HSE06 hybrid DFT run on ordered Ba0.5Sr0.5O2 (Amm2) (remark: doubtful: the cell and its end members may not have kept one structure) finished: mixing enthalpy with respect to Cmcm SrO2 and Cmcm BaO2 = 29.40 meV/atom